Compound  Symmetry  Case  Functional  Remark  Result
ordered Sc₀.₅Al₀.₅N  P3m1  substitutional Ge impurity at the Al site (Ge(Al)) (site 1 of 2), 1 in 8  DFT-PBEsol  doubtful  net magnetic moment of the simulation cell (spin only) 0.498 μB; maximum site-projected spin moment 0.059 μB
YCrPt6  P4/mmm  Pd substituting for Pt (next to 8 Pt and 4 Y), 1 in 24  DFT-r2SCAN  -  substitutional energy 0.09 eV
BaPdZnSb₂  Cmme  substitutional Pb impurity at the Sb site (Pb(Sb)) (4-fold site), 1 in 12  PET-MAD-S 1.6 (machine-learned potential)  -  substitutional energy 0.41 eV
Mg₂RhSi  P6₃/mmc  neutral Mg vacancy (V(Mg)), 32-atom cell  r²SCAN-L  doubtful  DOS near E_F (about ±0.4 eV) 0.347 states/eV per atom
K₂MgGeSe₄  I4̄2m  -  DFT-HSE06  -  computed E_g^dir 3.098 eV
BaCuPS₄  I4̄  -  DFT-r2SCAN  -  effective mass of electrons 1.56 m₀
TiIrGe  Pnma  neutral interstitial H atom (Hᵢ), 24-atom cell  BEEF-vdW  -  DOS near E_F (about ±0.4 eV) 0.658 states/eV per atom
Ba₂Ag₃ZnAl₄  P4̄m2  neutral Ba vacancy (V(Ba)), 40-atom cell  optPBE-vdW  -  DOS near E_F (about ±0.4 eV) 0.602 states/eV per atom